Simulation summary

Task: estimate the r2SCAN result for sodium on the carbon site in 4H-CSi (P63mc, No. 186) (4H, C(h) site, q = +3, Na off-site in an interstitial-vacancy-like geometry).
Answer: Na displacement from the ideal lattice site 1.26 Å

Task: estimate the r2SCAN+rVV10 result for wurtzite ZnO with Cd on 41.7% of the cation sites (stress-free, one quasi-random Zn28Cd20O48 cell, uniform polarization reversal through the layered hexagonal structure) (remark: not checked against measurements).
Answer: ΔEsw (switching barrier) 73.1 meV per formula unit, total energy change on polarization reversal with the dopant configuration frozen -1.4 meV per formula unit and spontaneous polarization Ps (half the switched charge along c) 75.9 μC/cm²

Q: What does transition-state theory on optB88-vdW//r2SCAN+rVV10 (no better than guessing on published processes) give for the initial uptake of (cyclopentadienyl)tris(dimethylamido)hafnium after the inhibitor 3-hexyne (100 Pa; a layer with a one-molecule gap in each cell wherever it stays) on Cu(111) (clean) vs. a-HfO2 (6.7 OH nm⁻²) (partial pressure of the precursor: 10 Pa) (remark: r2SCAN+rVV10 missed its lab check on sticking probabilities; first steps on ideal surfaces, not a film's selectivity; one patch of a glass that a learned potential made; this approach missed its lab check on selectivity; uptake on Cu(111) is rough)?
A: The log10[uptake rate on Cu(111) / uptake rate on HfO2] at 150 °C is -0.1, the log10[uptake rate on Cu(111) / uptake rate on HfO2] at 250 °C is -0.8 and the log10[uptake rate on Cu(111) / uptake rate on HfO2] at 350 °C is -1.6.

Q: What does DD-PBE0 on HSE06 geometries give for scandium on the silicon site in alpha-quartz O2Si (P3221, No. 154) (charge +1, spin 1, about C1 symmetry, nucleus: O with 1 Si at 1.60 Å and 1 Sc at 1.90 Å, 2.75 Å from the atom with the most spin) (remark: a lower, rearranged state exists)?
A: The ¹⁷O isotropic hyperfine coupling constant is -9.26 MHz, the A_dip(¹⁷O) (A∥ = A_iso + 2A_dip) is -2.00 MHz, the CQ(¹⁷O) is -2.49 MHz and the net unpaired spin inside the atomic Voronoi polyhedron is 0.023 electrons.

Task: estimate the optB88-vdW//rev-vdW-DF2 result for Cl3Zr (P63/mcm, No. 193) (remark: not checked against measurements; has imaginary modes; open d shells are described poorly without a U).
Answer: E_form -2.0 eV/atom
As measured, Cl3Zr (phase not stated) has a formation enthalpy of -179 kcal/mol (single crystal, 298.15 K).

Task: estimate the r2SCAN+rVV10 result for the etch step (*Si)SiF3 + HF(g) → *SiH + SiF4(g) (HF breaking the last Si-Si back bond; once the site has reacted with 2 F2) on Si(110) with a monolayer of F (one on each outermost Si atom) (computational cell spanning 1.25 nm² in the surface plane).
Answer: transition-state shift in the cell's outward dipole moment, referenced to the surface before the step -0.09 e Å, q_Hirshfeld(reacting F, TS) -0.05 e and q_Hirshfeld(reacting H, TS) 0.08 e

Task: estimate the r2SCAN result for an O atom (bonded to 4 In; 1.68 Å from the defect) at interstitial H (charge -1; as a hydroxyl; nearest metals In at 2.7 Å, In at 2.7 Å, In at 2.7 Å, In at 2.8 Å and In at 2.9 Å) in In-Ga-O in the amorphous phase (In:Ga at. ratio 3:1) (remark: not checked against measurements; a learned potential made the glass; it may ionize in a larger cell; metals trap two of the electrons, and in HSE06 such forms are almost never as stable as charge +1; without the cell's charged background, about 0.2 eV higher per unit of positive charge; with the core hole its sign may differ).
Answer: initial-state oxygen 1s core-electron binding energy minus its mean value in the film without defects 0.06 eV and O 1s binding energy shift in the initial-state approximation, relative to the same atom without the defect 0.15 eV

Q: What does r2SCAN+rVV10 on rescaled r2SCAN geometries give for the bound F–vacancy pair, with the vacancy on the Mo site, in AlMo3 (Pm-3n, No. 223) (1 Al and 2 Mo around the fluorine atom) (remark: not checked against measurements)?
A: The Eb of interstitial F to the vacancy (no ZPE, Eb > 0 for attraction) is 3.19 eV and the trapping energy of interstitial fluorine at the vacancy (positive if trapping is favourable, including r2SCAN zero-point energy) is 3.23 eV.

Q: What does ωB97M-V/SMD//B3LYP-D4 give for the intermediate in the aqueous oxidation of the Si-Si bond of SiH2(OH)-SiH2F (a cluster model of silicon) by HO2⁻ (3 further explicit waters, etchant at 1 mol/L, multistep oxidation; at this point: with the bond whole)?
A: The Si(central)–Si(leaving) Wiberg index is 0.90, the IAO atomic charge at the Si centre is 0.75 e and the net atomic charge of the leaving Si from IAO population analysis is 0.89 e.

Task: estimate the DD-RSH-CAM result for tungsten on the calcium site in CaF2 (Fm-3m, No. 225).
Answer: distance between W and its nearest neighbor F in the +4 charge state 1.87 Å, Δr(W) from the lattice site, q = +4 0.01 Å, distance between W and its nearest neighbor F in the +3 charge state 1.96 Å, Δr(W) from the lattice site, q = +3 0.02 Å, distance between W and its nearest neighbor F in the +2 charge state 2.07 Å and Δr(W) from the lattice site, q = +2 0.00 Å

Q: What does rev-vdW-DF2 give for H loss from cyclic CCHCHCHCH* to cyclic CCCHCHCH* and adsorbed H on Si-terminated NbSi2(10-12) (remark: not checked against measurements; the surface itself rearranges)?
A: The reaction energy relative to isolated adsorbed species, without coadsorbate interactions is -0.41 eV.

Task: estimate the r2SCAN+rVV10 result for the ligand transfer F* + GaCl3 → Cl* + GaFCl2, which hands Cl to a top Hf atom (originally bonded to 5 F and 3 O) on F-terminated m-HfO2(-111) (18.3 F nm⁻²) (simulation cell with a 1.31 nm² cross-section parallel to the surface) (remark: other bonds change too; the starting site has a lower form; the surface is metastable, as it has a lower form).
Answer: d(Cl–Hf) of the new bond in the product 2.35 Å

Task: estimate the RPBE//rev-vdW-DF2 result for the reaction CCHCHCHCC* + O* → CCHCCHCC* + OH* on Ru(10-15) (remark: the barrier may be too low, as DFT didn't follow the whole path; the barrier may be far too high, as the path may not begin at the reactant's lowest pose).
Answer: ETS − EIS, with the reactants adsorbed separately as the initial state 2.58 eV

Q: What does LDA give for TiO2:Mg (rutile, 1 Mg_Ti + 1 V_O in 8 f.u.) (lowest-energy arrangement considered, 0% biaxial epitaxial strain, (001) film, space group Cm, ideal rutile axes ordered a ≤ b, single-domain state at 0 K with strain held fixed) (remark: the same calculation in r2SCAN+rVV10 missed its lab check; the cell is polar, so this may be a frozen ferroelectric's response; r2SCAN+rVV10 missed a lab check of how strain shifts anatase's soft mode; undoped rutile TiO2 comes out much too soft)?
A: The out-of-plane induced polarization at 1 MV/cm (softer sense) is 7.24 μC/cm² and the energy stored per unit volume at a through-thickness field of 1 MV/cm of the softer polarity is 3.54 J/cm³.

Task: estimate the rev-vdW-DF2 result for Mo-site Pt in free-standing 2H-MoSe2 single layer (remark: such values missed their lab check).
Answer: (2+/1+) charge transition level above the VBM -0.65 eV, (2+/1+) charge transition level below the CBM 2.14 eV, (+2/+1) transition level referenced to vacuum -6.18 eV, (1+/0) charge transition level above the VBM 0.24 eV, (1+/0) charge transition level below the CBM 1.25 eV and (+1/0) transition level referenced to vacuum -5.29 eV

Q: What does LDA give for the Mn-decorated Σ5(001) twist GB in fcc-Rh (substitutional solute on the Rh site, 1.38 atoms nm⁻²)?
A: The m_Mn, magnetic moment of the Mn solute is 3.35 μB.